Computed values

DFT (r2SCAN) predicts that Mn2La3N5 (Immm) has a largest site-resolved magnetic moment of 2.89 μB, a J_s of 0.00 T, a magnitude of the spin polarization at the Fermi level of 0.0 % and an energy gain of the FM state over the most stable alternative spin configuration of -182 meV per magnetic atom.
DFT (r2SCAN) predicts that V3ZrBa4O12 (P4mm) has a largest site-resolved magnetic moment of 1.36 μB, a J_s of 0.00 T, a magnitude of the spin polarization at the Fermi level of 0.0 % and an energy gain of the FM state over the most stable alternative spin configuration of -9 meV per magnetic atom.
DFT (r2SCAN) gives MnNpB4 (Cmmm) a largest site-resolved magnetic moment of 2.87 μB, a J_s of 0.00 T, a magnitude of the spin polarization at the Fermi level of 0.0 % and an energy gain of the FM state over the most stable alternative spin configuration of -17 meV per magnetic atom.
r2SCAN+U gives ReFeO4 (I41md) a largest site-resolved magnetic moment of 3.90 μB, a J_s of 0.54 T, a magnitude of the spin polarization at the Fermi level of 100 % and an energy gain of the FM state over the most stable alternative spin configuration of 42 meV per magnetic atom.